Calculated properties

Crystal	Symmetry	System	Functional	Remark	Energy relative to the ordered Cmmm structure [meV per atom]
F8 Mg3 Zn1	Immm, orthorhombic	-	WC	doubtful: it includes the strain energy of another functional's geometry	0.102
O9 Te1 W2	Imma, orthorhombic	Imma order with 67% unlike pairs	DFT (r2SCAN)	doubtful: it includes the strain energy of another functional's geometry	-11.43
LaSc3N4	Cmmm	Imma order with 42% unlike pairs	DFT (r2SCAN)	doubtful: it includes the strain energy of another functional's geometry	0.051
C1 N2 Ti3	Cmcm, orthorhombic	-	rSCAN	doubtful: it includes the strain energy of another functional's geometry	-2.108
Nb1 W1	I41/amd, tetragonal	-	PET-OMat-S (machine-learned potential)	-	0.366
In1 N2 Y1	P21/m, monoclinic	-	DFT-PBE	doubtful: it includes the strain energy of another functional's geometry	1.759
Lu1 O4 Ta1	P-421m, tetragonal	-	DFT-PBEsol	-	-47.13
Mg4S2SeTe	P2/m	-	LAK	doubtful: it includes the strain energy of another functional's geometry	-23.60
B2 WMo	Pm-3m, cubic	-	PET-OMat-S (machine-learned potential)	-	-7.097